DFT results

With rVV10, we obtain for a 2D slab of calcium thorium iodide (CaThI6) (space group C2/m) (3 layers thick) a cleavage energy of 0.27 J/m^2.

With PET-OMAD-S+D3(BJ) (machine-learned potential), we obtain for a sheet of GaS2 (space group P-1) (2 layers) a cleavage energy of 0.50 J/m^2.

With r²SCAN+rVV10, we obtain for a 2D slab of SrGe2As2 (space group R-3m) (2 layers thick) a cleavage energy of 0.83 J/m^2.

With r²SCAN+D3(BJ), we obtain for a 2D slab of aluminum chloride (space group R-3) (4 layers thick) a cleavage energy of 0.20 J/m^2.

Calculations on a sheet of Sn2S3Se (space group Cm) (1 layer) with r²SCAN+D3(BJ) yield a cleavage energy of 0.28 J/m^2.

Calculations on a 2D slab of InGaS2Se (space group Cmc2_1) (2 layers thick) with r²SCAN+D3(BJ)-ATM yield a cleavage energy of 0.25 J/m^2.

Calculations on a 2D slab of HfSn3S5Se3 (space group Pm) (1 monolayer) with r²SCAN+rVV10+SOC yield a cleavage energy of 0.26 J/m^2.

Calculations on a 2D slab of Ga6Te3SeS2 (space group Cm) (1 monolayer) with PET-OMat-S+D3(BJ) (machine-learned potential) yield a cleavage energy of 0.27 J/m^2.

Calculations on a 2D slab of NbSnS2Se2 (space group C2/m) (1 monolayer) with rev-vdW-DF2 yield a cleavage energy of 0.34 J/m^2.

With HSE06+D3, we obtain for a 2D slab of ordered In0.5Ga0.5S0.5Se0.5 (space group P3m1) (1 monolayer) a cleavage energy of 0.19 J/m^2.

Calculations on a sheet of HBiSe2O6 (space group Cc) (3 layers) with rVV10 yield a cleavage energy of 0.45 J/m^2.

With rev-vdW-DF2, we obtain for a 2D slab of indium tin chromium fluoride (InSnCrF6) (space group P3) (2 layers thick) a cleavage energy of 0.62 J/m^2.